| Formula | Space group | Theory | Bulk modulus [GPa] |
|---|---|---|---|
| Hf6PdAs2 | P-62m | r2SCAN | 144 |
| Ca$_{3}$Mg$_{2}$Al$_{7}$ | R-3m | r2SCAN | 56 |
| Y2Nb2C3 | C2/m | r2SCAN | 152 |
| Pd$_{5}$In$_{6}$ | Immm | r2SCAN | 116 |
| Ba4Ga5 | P63/mmc | r2SCAN | 30 |
| LaYO$_{2}$(O$_{2}$) | Cm | r2SCAN | 141 |
| Zn$_{2}$MnWN$_{4}$ | I-42m | r2SCAN | 153 |
| Ca$_{3}$SnH$_{2}$ | Cmcm | r2SCAN | 38 |
| Pr$_{2}$Pd$_{2}$In | P4/mbm | r2SCAN | 81 |
| Zr3Sn2S8 | C2/m | r2SCAN+rVV10 | 51 |
| MgIr3In2 | P4/mmm | r2SCAN | 187 |
| SrZn$_{11}$ | I4$_{1}$/amd | r2SCAN | 82 |
| MnAs$_{2}$ | Pnnm | r2SCAN | 72 |
| Sr$_{11}$(CN$_{2}$)$_{2}$N$_{6}$ | P4$_{2}$/mnm | r2SCAN | 60 |
| AuSbAs | P2$_{1}$3 | r2SCAN | 90 |
| AgPd2(PO4)2 | Fddd | r2SCAN | 91 |